Computed values

compound	symmetry	case	lab value	method	remark	result
WMoO6	P21, #4	uniaxial [100] strain of +3%, laterally clamped	-	DFT (PBE)	doubtful	hole effective mass (harmonic mean over directions) 1.716 m₀
cubic perovskite RbCoF3	-	-	-	DFT (PBEsol)	-	E_f -2.1 eV/atom
TlIn2	P6/mmm, #191	-	-	PET-OMAD-S (machine-learned potential)	-	E_f 0.0 eV/atom
NaBiF2Br2	P4mm	+2% biaxial strain in the (001) plane, other dimensions held	-	DFT (PBEsol)	without LO-TO splitting	ω_max(Γ) 278 cm-1
MnPt3	Pm-3m, #221	cell parameters taken from MnNi3	unstrained MnPt3 (Cu3Au type, Pm-3m): saturation moment per atom 1.01 μB (0 K, ordered state)	DFT (PBE)	-	net magnetic moment μ 1.0 Bohr magnetons per atom
purple plague (Al2Au)	Fm-3m	-	Debye temperature 297 K (CaF2 type, calorimetric, from 1.4-4.2 K heat capacity, low-temperature calorimetry)	DFT (PBEsol)	-	C44 53.16 GPa; Voigt-Reuss-Hill Poisson ratio ν_VRH 0.338; polycrystalline longitudinal sound velocity 4.714 km/s; aggregate shear-wave velocity V_S 2.332 km/s; Debye characteristic temperature from elastic data 297.4 K
WMoS3Se	P3m1, #156	at 3 GPa	-	PBE0@PBE	-	calculated direct gap E_g,dir 3.038 eV
ZrTiV4Si12	P2	+1.5% shear strain between [100] and [010]	-	DFT (PBE)	-	near-Fermi-level density of states (DOS, window half-width ≈ 0.4 eV) 0.367 states/eV per atom
beta-Si3N4	P63/m, #176	+3% strain applied along the [0001] axis	unstrained Si3N4 (amorphous): band gap 5.0 eV (298 K)	rSCAN	-	calculated band-gap energy 4.3 eV
cubic BaTiO3	-	-	-	rev-vdW-DF2	-	hole effective mass (harmonic mean over directions) 1.091 m₀
ThPtSn	F-43m	-	-	DFT (PBEsol)	doubtful	mean clamped-ion dielectric constant 25.56; directionally averaged long-wavelength refractive index 5.056
ZrTiSi4	Amm2, #38	-	-	PET-OMAD-S (machine-learned potential)	-	cell volume per atom 15 Å^3/atom
B2NP	P-6m2, #187	at 4.5 GPa	-	GFN1-xTB (tight binding)	doubtful: it relaxed to a cell whose proportions differ from the given one's by over 8%	cell volume per atom 12 Å^3/atom
B2AsSb	R3m	+2% uniaxial strain along [0001]	-	optB88-vdW	-	E(ε) − E(0) 5.052 meV atom⁻¹; uniaxial stress σ (positive in tension) 4.945 GPa
YScInN3	P3m1	+1.2% shear strain between [11-20] and [0001]	-	AM05	doubtful	average electron effective mass 0.47 m₀
CuIn2SnO6	P-6m2, #187	-	-	r²SCAN+rVV10	-	near-Fermi-level density of states (DOS, window half-width ≈ 0.2 eV) 0.098 states/eV per atom; spin polarisation near the Fermi level -49.73 %; maximum local spin moment 0.708 Bohr magnetons
TaNbN	Cm	-0.8% biaxial strain in the (001) plane	-	LAK	-	near-Fermi-level density of states (DOS, window half-width ≈ 0.2 eV) 0.333 states/eV per atom
MgZnO2	R-3m	+3% uniaxial strain along [11-20], other dimensions held	-	DFT (r2SCAN)	-	lowest ω_opt(Γ) (< 0 if imaginary) 103.0 cm-1; mean clamped-ion dielectric constant 3.813; directionally averaged long-wavelength refractive index 1.953
LiNbS3	R3c	-	-	r²SCAN+D3(BJ)-ATM	-	cell volume per atom 19 Å^3/atom
HfMoN2	P-3m1, #164	-	-	DFT (LDA)	doubtful	near-Fermi-level density of states (DOS, window half-width ≈ 0.2 eV) 0.287 states/eV per atom
In3AlP2As2	Pmm2, #25	-	-	DFT (PBE)	-	unit-cell parameter a 4.198 angstrom; cell parameter along the b axis 4.213 angstrom; c lattice constant 11.92 angstrom; ρ 4.592 g/cc; mean nearest-neighbour (NN) spacing 2.546 angstrom; min. In–1NN distance 2.580 angstrom
MoSSe	-	sheet, uniaxial strain ε_yy = +1.5%, y in-plane and ⊥ shortest lattice vector	-	DFT (PBEsol)	doubtful	VBM depth below vacuum 6.1 eV
CdHgSeTe	Pmm2, #25	(001) biaxial strain, ε = -3%	-	r²SCAN+rVV10	-	calculated band-gap energy 0.0 eV
CuF2	-	sheet, +1.2% in-plane biaxial strain	-	PBEsol+U	-	net magnetic moment μ 0.3 Bohr magnetons per atom